compound & space group & functional & enthalpy of mixing ΔH_mix from the Imm2 end members In4GaAs5 and In4GaSb5 [meV atom⁻¹] \\
\hline
In4GaSb2As3 & Cm & PBEsol & 20.12 \\
In4GaSb4As & Imm2 & r2SCAN & 22.55 \\